Simulation summary

optB88-vdW run on ZrCl4 (P2/c), neutral Cl vacancy (2-fold site), 30-atom cell finished: net spin moment of the cell = 1 μB, largest spin moment on one atom = 0.506 μB
PET-OMAD-S (machine-learned potential) run on Ag5Pb2O6 (P-31m), Cu substituting for Ag (3-fold site), 1 in 10 finished: substitution energy = -0.28 eV
PBEsol run on YInN2 (P4/mmm, no. 123), point defect V_N (q = 0) (next to 2 In and 4 Y), 32-atom cell (remark: doubtful) finished: density of states within about 0.4 eV of the Fermi level = 0.116 states/eV per atom
PBE run on ordered Mg0.5Zn0.5Se (P4/mmm, no. 123), point defect As_Se (next to 4 Mg and 2 Zn), 1 in 16 finished: lattice constant a = 3.853 Å, lattice constant c = 5.436 Å, mean distance from the doped site to its 6 nearest neighbours = 2.706 Å, change in volume per atom = 0.054 %
PBEsol run on diiron arsenide (P4/nmm, no. 129) finished: net magnetic moment = 1.05 μB/atom
WC run on InGa2P3 (Imm2) (remark: doubtful: it includes the strain energy of another functional's geometry) finished: formation energy = -0.32 eV/atom
r²SCAN run on In2SbGa6Al3P12 (C2, no. 5) finished: formation energy = -0.40 eV/atom
PBEsol run on Zn4SO3 (Pm-3m, no. 221) finished: density = 6.281 g/cm³, mean distance to the nearest neighbour = 2.243 Å, lattice constant a = 4.486 Å, mean distance from O to its 6 nearest neighbours = 2.243 Å, mean distance from S to its 6 nearest neighbours = 2.243 Å